Crystal & Space group & System & Theory & Remark & Result \\
\hline
Mg2GeO4 & Fd-3m & Pt substituting for Ge, 1 in 8 & r2SCAN & doubtful & net spin magnetic moment per cell 2 μ_B; max. atomic spin moment m$_{s}$ 0.954 μ_B \\
Au$_{5}$CuSn$_{6}$ & P$\bar{3}$1m, trigonal & - & LDA & - & average DOS within approximately ±0.4 eV of the Fermi level 0.346 states/eV per atom \\
ordered RuGe$_{0.5}$Si$_{0.5}$(110) slab & Fm$\bar{3}$m, cubic & t$_{film}$ = 4.2 Å & HSE06 & - & work function Φ 4.72 eV \\
Hf$_{2}$Zr$_{2}$VS$_{10}$ & C2/m, monoclinic & Ti atom occupying a Zr lattice site (Ti$_\text{Zr}$), on 1 of 4 sublattice sites & r²SCAN+rVV10 & - & net spin magnetic moment per cell 2 μ_B; max. atomic spin moment m$_{s}$ 1.089 μ_B \\
Sc$_{3}$Pt$_{2}$Al(100) slab & Immm, orthorhombic & t$_{film}$ = 5.3 Å & PBEsol & - & surface energy 1.59 J m-2 \\
W$_{2}$MoGe$_{2}$Si$_{4}$(110) slab & I4mm, tetragonal & t$_{film}$ = 6.9 Å & rev-vdW-DF2 & - & average DOS within approximately ±0.2 eV of the Fermi level 0.718 states/eV per atom \\
HfCo$_{2}$B$_{2}$(100) slab & I4/mmm, tetragonal & t$_{film}$ = 6.8 Å & PBEsol & - & work function Φ 4.67 eV \\
Mg$_{2}$Pd$_{2}$In$_{3}$ & C2/m, monoclinic & - & OFR2 & - & average DOS within approximately ±0.2 eV of the Fermi level 0.281 states/eV per atom \\
In$_{2}$GeTe & I$\bar{4}$2d, tetragonal & As atom occupying a Ge lattice site (As$_\text{Ge}$), on 1 of 8 sublattice sites & PBEsol & - & computed E$_{gap}$ (HOMO-LUMO) 0.000 eV \\
Nb$_{7}$Mo$_{5}$ & Cmmm, orthorhombic & - & HISS & - & average DOS within approximately ±0.4 eV of the Fermi level 0.692 states/eV per atom \\
Pd$_{13}$In$_{3}$ & Amm2, orthorhombic & neutral Pd vacancy (V$_\text{Pd}$) (site 2 of 7), in the palladium-rich limit, using a cell of 32 atoms & GAM & doubtful: it includes the strain energy of another functional's geometry & formation energy E$_{f}$ 1.27 eV \\
ordered In$_{0.4}$Ga$_{0.4}$Al$_{0.2}$Sb & I$\bar{4}$m2, tetragonal & - & PBEsol & without LO-TO splitting & highest phonon wavenumber at q = 0 (without LO–TO splitting) 313 1/cm \\